Computed values

Calculations on the neutral point defect v_Au in a sheet of InAuSe2 (36-atom cell, chemical potentials of the pure elements) with GGA-PBE yield an E_form of -0.35 eV.